Simulation summary

Formula & System & Functional & E_surf [J/m²] \\
\hline
clausthalite (lead selenide) & (001) face, 12.4 Å film & r²SCAN & 0.20 \\